First-principles data

Q: What does MACE-MPA-0 (machine-learned potential) give for AsGaInN [#160] (ε_biax = -1% in the (0001) plane)?
A: The strain energy is 1.392 meV atom⁻¹ and the half-trace of the in-plane stress tensor (compression negative) is -1.143 GPa.

Task: estimate the PBEsol+D3 result for SrSnO3 [Cmcm] (-1.6% uniaxial strain along [100]).
Answer: strain energy 3.192 meV atom⁻¹ and σ_uniaxial (tensile > 0) -4.837 GPa

Q: What does rev-vdW-DF2 give for KO3Ta [#221] (uniaxial strain ε = -2% along [111])?
A: The strain energy is 4.356 meV atom⁻¹ and the σ_uniaxial (tensile > 0) is -5.493 GPa.

Q: What does r2SCAN give for AuLaO2 [#166] ((0001)-plane biaxial strain: +1.5%, cell clamped out of plane)?
A: The strain energy is 5.802 meV atom⁻¹ and the half-trace of the in-plane stress tensor (compression negative) is 3.092 GPa.